RuO4 adsorbed on the bare (111) facet of Pd, molecular adsorption, coverage 0.95 nm⁻² by r2SCAN+rVV10 => min. d(O–Pd), adsorbate O to surface Pd 2.03 Å, maximum adsorption-induced Ru–O bond length change 0.091 Å